DFT results

r²SCAN+rVV10 run on bare Ru(0001), reaction C3H7O* → C3H6O + H* at a full inhibitor layer of isopropanol (bound by iPrOH → C3H7O* + ½ H2; 3.8 per nm²), 1.57 nm² cell (remark: this method missed its lab check on layers' densities and losses) finished: reaction energy to the adsorbed products = 0.25 eV, reaction energy to the separated products = 1.16 eV, product desorption energy = 0.91 eV
optB88-vdW//rev-vdW-DF2 run on Mo(CO)₂(a) → Mo(CO)(a) + CO(a) on the molybdenum (321) surface (remark: this method puts whole depositions too far uphill) finished: energy of reaction with all species adsorbed separately = 0.29 eV